Calculated properties

PBEsol on HSE06 geometries run on hexagonal lanthanum(III) oxide [P-3m1], Si replacing La complexed with Ge replacing La, charge +1, spin 1/2, about C1 symmetry, nucleus: La with 7 O at 2.33 to 2.76 Å, 3.44 Å from the atom with the most spin, mean of 2 alike (remark: this charge is never the stable one; the isotropic part lacks core polarization) finished: isotropic HFCC for lanthanum-139 = 22.7 MHz, axial component T of the ¹³⁹La A-tensor (A∥ = a_iso + 2T) = 2.49 MHz